| compound | symmetry | theory | net magnetization [μ_B/atom] |
|---|---|---|---|
| ZnAgBa<sub>3</sub> | C2/m | DFT-r2SCAN | 0.02 |